| crystal | system | method | remark | result |
|---|---|---|---|---|
| α-Ge | substitutional S impurity paired with a substitutional Sb impurity (S_Ge–Sb_Ge), at the measured lattice, charge +1, atom: Ge with 1 S at 2.39 Å and 3 Ge at 2.44 to 2.47 Å, 2.4 Å from the defect | PBEsol ΔSCF on r2SCAN geometries | such values missed their lab check; one k-point can split like atoms by about 0.3 eV; less sure, as charge may have moved towards the hole | Ge 2p core-electron binding energy shift (ΔCEBE) relative to the pristine lattice 0.58 eV |
| cubic diamond (C) | substitutional Ge impurity paired with a substitutional N impurity (Ge_C–N_C), charge +1, atom: Ge with 3 C at 1.76 Å and 1 N at 1.79 Å, part of the defect | PBEsol ΔSCF on r2SCAN geometries | such values missed their lab check; one k-point can split like atoms by about 0.3 eV | Ge 2p XPS chemical shift vs. Ge on the C site (q = 0) 1.71 eV |
| bixbyite Y₂O₃ | Ge-on-Y substitution paired with an O-site vacancy (Ge_Y–V_O), charge -1, on the Y site with 6 O at 2.25 to 2.33 Å, atom: Ge with 2 O at 1.91 to 1.92 Å and 2 Y at 3.00 to 3.01 Å, part of the defect | PBEsol ΔSCF on r2SCAN geometries | such values missed their lab check | Ge 2p XPS chemical shift vs. Ge on the Y site (q = +1) -2.58 eV |
| SiO2 on relaxed Si0.25Ge0.75(001) | Ge atom (bonded to 1 Si at 2.40 Å and 2 Ge at 2.52 to 2.54 Å; 0.0 Å from the defect's centre; 0.3 Å into the Si0.25Ge0.75 from the interface) at a Ge dangling bond (backed by two Ge and one Si) (charge -1; 0.3 Å into the Si0.25Ge0.75 from the interface) in a stack | r2SCAN ΔSCF on HSE06 geometries | atoms' shifts narrowly missed their lab check; one small model of the interface; the alloy is an ordered stand-in | ΔE_B(Ge 2p) with respect to the mean E_B inside the Si₀.₂₅Ge₀.₇₅ without the defect -1.16 eV |
| coherent Si₀.₅Ge₀.₅/Si(001) heterostructure with Si₀.₅Ge₀.₅ strained to the substrate | Ge atom (bonded to 2 Si at 2.40 Å and 1 Ge at 2.58 Å; 2.1 Å from the defect's centre; 2.1 Å into the Si0.5Ge0.5 from the interface) at a Ge vacancy (charge 0; 0.7 Å into the Si0.5Ge0.5 from the interface) in a stack | HSE06 ΔSCF | atoms' shifts narrowly missed their lab check; one small model of the interface; includes a wider rearrangement of the stack; atoms move off their sites | ΔE_B(Ge 2p) with respect to the mean E_B inside the Si₀.₅Ge₀.₅ without the defect -0.05 eV |